Computed values

r²SCAN's bands with HSE06's correction to the gap (without spin-orbit coupling) run on Li₃CuTiSe₄ in P4̄2m, temperature: 600, doping: 21 finished: calculated band gap of the band structure used (negative for band overlap) = 2.37 eV
r²SCAN's bands with HSE06's correction to the gap (without spin-orbit coupling) run on PbGeTe₂ in R3m, temperature: 300, doping: 19 finished: calculated band gap of the band structure used (negative for band overlap) = 1.08 eV